Simulation summary

alpha-Ga2O3 (R-3c, no. 167), magnesium substituting for gallium (Mg_{Ga}), 1E20 defects/cc, defect charge +1, free-carrier scattering off; HSE06 (partly with r2SCAN force constants) + T-matrix and Boltzmann transport (remark: the same calculation in r2SCAN missed its lab check on dopants that give free carriers; the defect's scattering is probably a little low); mean inverse phonon lifetime at 1.5 THz from defect-induced force-constant changes alone: 2.7 ns⁻¹; mean inverse phonon lifetime at 2 THz from defect-induced force-constant changes alone: 9.3 ns⁻¹; mean inverse phonon lifetime at 3 THz from defect-induced force-constant changes alone: 78 ns⁻¹; mean inverse phonon lifetime at 4 THz from defect-induced force-constant changes alone: 110 ns⁻¹; mean inverse phonon lifetime at 6 THz from defect-induced force-constant changes alone: 100 ns⁻¹; mean inverse phonon lifetime at 8 THz from defect-induced force-constant changes alone: 140 ns⁻¹
wurtzite GaN, silicon substituting for nitrogen (Si_{N}), 1 × 10²⁰ cm⁻³ neutral defects, each with 1 unpaired spin; PBEsol (partly with r2SCAN force constants) + T-matrix and Boltzmann transport (remark: the same calculation in r2SCAN missed its lab check; leaves out scattering by the defect's spin or reorientation; the change in the bonds probably reaches beyond the atoms calculated; from a small supercell, whose images affect the defect strongly); mean inverse phonon lifetime at 1 THz from defect-induced force-constant changes alone: 0.84 ns⁻¹; mean inverse phonon lifetime at 1.5 THz from defect-induced force-constant changes alone: 5.2 ns⁻¹; mean inverse phonon lifetime at 2 THz from defect-induced force-constant changes alone: 22 ns⁻¹; mean inverse phonon lifetime at 3 THz from defect-induced force-constant changes alone: 130 ns⁻¹; mean inverse phonon lifetime at 4 THz from defect-induced force-constant changes alone: 150 ns⁻¹; mean inverse phonon lifetime at 6 THz from defect-induced force-constant changes alone: 79 ns⁻¹
sapphire (Al2O3), copper interstitial defect (Cu_{i}), q = +2, 1 unpaired spin, defect density 1e20 cm⁻³, without phonon-carrier scattering; r2SCAN + T-matrix and Boltzmann transport (remark: this method missed its lab check on dopants that give free carriers; the defect's scattering is probably a little low; leaves out scattering by the defect's spin or reorientation); mean inverse phonon lifetime at 2 THz from defect-induced force-constant changes alone: 35 ns⁻¹; mean inverse phonon lifetime at 3 THz from defect-induced force-constant changes alone: 340 ns⁻¹; mean inverse phonon lifetime at 4 THz from defect-induced force-constant changes alone: 190 ns⁻¹; mean inverse phonon lifetime at 6 THz from defect-induced force-constant changes alone: 150 ns⁻¹; mean inverse phonon lifetime at 8 THz from defect-induced force-constant changes alone: 200 ns⁻¹; mean inverse phonon lifetime at 12 THz from defect-induced force-constant changes alone: 190 ns⁻¹